First-principles data

CdGa6Hf3Hg2 [C2/m, #12], 9 GPa by r2SCAN → distance from mercury to the furthest atom in its first coordination sphere 2.946 Å, relative volume variation -6.767 %